Computed values

compound & space group & functional & remark & highest zone-center phonon frequency [cm⁻¹] & lab value \\
\hline
MoO3-II & P21/m & DFT-LDA & without LO-TO splitting & 1037 & MoO3 (α, orthorhombic, Pnma): highest zone-centre phonon 995 cm⁻¹ (powder, Raman-active modes only, Raman scattering) \\